| crystal | space group | system | functional | result |
|---|---|---|---|---|
| NbTi₃O₈ | Pmm2 | neutral point defect Nb_Ti (site 1 of 3), 24-atom cell | vdW-DF3-opt2 | D(E) averaged from about 0.4 eV below to about 0.4 eV above EF 0.546 states/eV per atom |
| L12 Fe₃Ge | - | point defect Ni_Fe, 1 in 24 | r2SCAN | D(E) averaged from about 0.4 eV below to about 0.4 eV above EF 0.484 states/eV per atom; DOS spin polarization near EF -10.63 %; net spin magnetization integrated over the cell 60.5 μB; largest local spin magnetic moment μ_spin 2.767 μB |